Computed values

1. otherwise Cl-terminated Ge(001)-(2×1), reaction AsH2C(CH3)3(g) → AsHC(CH3)3* + H* (dissociative adsorption) at the two atoms of one dimer (bare Ge and bare Ge), surface cell area 2.56 nm²: r2SCAN+rVV10 As-Ge distance at the transition state (a bond that the reaction forms) 2.47 Å, H-Ge distance at the transition state (a bond that the reaction forms) 1.91 Å, As-H distance at the transition state (a bond that the reaction breaks) 1.74 Å, lower bound on the transition state's imaginary frequency 667 cm-1